Computed values

Y3PdAl5 [P31m], neutral Al vacancy (6-fold site), 27-atom cell, from the pure elements
functional: PBEsol
formation energy: 2.57 eV

Al3InPAs3 [#160], (11-20) surface, thickness t = 8.1 Å
functional: r2SCAN
calculated band gap: 1.60 eV

Ti2La2SiO9 [#12], point defect Ca_{La} (19-fold site), 1/4 substitution
functional: DD-r²SCANH
remark: doubtful
calculated maximum gap around the Fermi energy: 2.900 eV

FeWO4Cl [P4/nmm], sheet, 2 layers
functional: PBEsol+U
remark: not the ground state
CBM depth below vacuum: 6.08 eV

Ga2Cu4AuAgTe8 [#44]
functional: PBEsol
formation energy per atom: -0.11 eV per atom

SrVAlS4 [P4/nbm]
functional: TASK
magnetic moment: 0.29 μ_B/atom

AlIn2As2Sb [#119]
functional: r²SCAN+SOC
reciprocal of the direction-averaged inverse hole effective mass: 0.068 m0

Pd8Ge [#139], point defect V_{Pd}^{0} (next to 1 Ge and 11 Pd), 27-atom simulation cell
functional: vdW-DF2
DOS within ~0.4 eV of EF: 1.064 states/eV per atom

Ag5La4Sr [#123], (110) surface, thickness t = 10.7 Å
functional: HISS
remark: doubtful: it includes the strain energy of another functional's geometry
surface energy per unit area: 0.75 J/m^2

Ag4Pt5 [#139], (100) surface, thickness t = 8.5 Å
functional: HISS
DOS within ~0.2 eV of EF: 0.421 states/eV per atom

KRhF6 [R-3m], (11-20) surface, 7.5 Å film
functional: BLYP
magnetic moment: 0.25 μ_B/atom

FeMn5Ni6 [#12]
functional: PBEsol
remark: doubtful
DOS within ~0.4 eV of EF: 1.387 states/eV per atom
spin polarisation in the vicinity of the Fermi level: 4.29 %
largest atomic spin magnetic moment: 2.320 μ_B
enthalpy of mixing ΔH_mix from the P2/m end members NiFe and NiMn: 22.72 meV per atom

Bi2Ti6N [#164]
functional: PBEsol+DMFT
largest screened d-shell local moment in the paramagnetic phase: 0.306 μ_B
max. d-shell μ_inst: 1.668 μ_B
mass enhancement m*/m: 1.361

Bi2Ge3O9 [#176], point defect Cd_{Bi}, 1/4 substitution
functional: r2SCAN
net spin magnetisation per cell: 1 μ_B
largest atomic spin magnetic moment: 0.159 μ_B

TiSnPt2Se8 [C2/m]
functional: r2SCAN
DOS within ~0.4 eV of EF: 0.223 states/eV per atom

VSnS4 [C2/m], sheet, 1 layer
functional: rVV10
formation energy per atom: -0.56 eV per atom

Co3Fe [#139], point defect V_{Fe}^{0}, 32-atom simulation cell
functional: r2SCAN
DOS within ~0.4 eV of EF: 0.773 states/eV per atom
spin polarisation in the vicinity of the Fermi level: -66.90 %
net spin magnetisation per cell: 63 μ_B
largest atomic spin magnetic moment: 2.932 μ_B

Ti2PS2 [#166]
functional: r²SCAN+D3(BJ)
length of lattice vector a: 3.436 angstrom
lattice parameter c: 25.66 angstrom

Sn4Cd3ZnAs6Sb2 [#1]
functional: r2SCAN
ρ: 5.588 g cm⁻³
average distance from each atom to its closest neighbor: 2.613 angstrom
length of lattice vector a: 7.475 angstrom
b-axis lattice constant: 7.527 angstrom
lattice parameter c: 8.759 angstrom
average distance d_avg from Cd to the 4 nearest atoms: 2.691 angstrom

InN [#216], point defect Au_{In}, 1/27 substitution
functional: PBEsol
net spin magnetisation per cell: 2 μ_B
largest atomic spin magnetic moment: 0.463 μ_B

In2TeMoO8 [#65]
functional: r2SCAN
length of lattice vector a: 6.682 angstrom
b-axis lattice constant: 6.869 angstrom
lattice parameter c: 6.431 angstrom
ρ: 6.538 g cm⁻³
average distance from each atom to its closest neighbor: 1.998 angstrom

Bi2Ba4S [#12]
functional: r2SCAN
calculated band gap: 0.62 eV

RhHgF6 [#148], point defect Sb_{Hg}, 1/4 substitution
functional: PBEsol
DOS within ~0.4 eV of EF: 0.587 states/eV per atom
spin polarisation in the vicinity of the Fermi level: -45.09 %
net spin magnetisation per cell: 2.997 μ_B
largest atomic spin magnetic moment: 0.548 μ_B

Li2NbVSe4 [P-6m2], (11-20) surface, 5.1 Å film
functional: r2SCAN
calculated band gap: 0.00 eV